Computed values

Compound	Space group	System	Theory	Remark	Result
Ta<sub>2</sub>MnRu	No. 123	-	PET-OMat-S (machine-learned potential)	without LO-TO splitting	highest-frequency Γ mode without LO–TO splitting 223 cm^-1
Ni<sub>4</sub>CoAl<sub>5</sub>	No. 123	-	DFT (PBEsol)	-	E<sub>f</sub> -0.67 eV atom⁻¹
C<sub>16</sub>H<sub>4</sub>Br<sub>4</sub>N<sub>4</sub>	No. 2	-	r2SCAN+D3(BJ)	-	average volume per atom 13.5 Å³ per atom
Pb<sub>4</sub>GeS<sub>2</sub>Se<sub>3</sub>	No. 166	-	HSE06 hybrid DFT	-	lattice parameter a 4.223 Å; unit-cell edge length c 51.98 Å; density 7.463 g/cm³; average nearest-neighbor distance ⟨d<sub>NN</sub>⟩ 2.957 Å; shortest S nearest-neighbour distance 2.981 Å; longest S bond length in the first coordination shell 2.984 Å
ScAuSn	P-6m2	-	PET-MAD-S 1.6 (machine-learned potential)	-	G<sub>VRH</sub> 31.25 GPa; Hill Young's modulus E<sub>H</sub> 83.65 GPa; total energy with respect to the P-62m structure 20.84 meV per atom; Poisson's ratio ν<sub>H</sub> in the Hill approximation 0.339; polycrystalline longitudinal sound velocity 3.650 km/s; transverse elastic wave velocity in the polycrystal 1.804 km/s
UNI	No. 129	-	HSE06+D3(BJ)	doubtful	computed E<sub>gap</sub> 0.80 eV
ordered Sn<sub>2</sub>SiTe<sub>0.5</sub>Se<sub>0.5</sub>	No. 187	-	SCAN	doubtful: it includes the strain energy of another functional's geometry	E<sub>f</sub> 0.13 eV atom⁻¹
Ag<sub>2</sub>MnGeS<sub>4</sub>	No. 82	up-up-down spin configuration	DFT (PBEsol)	-	magnetization M 0.21 μB per atom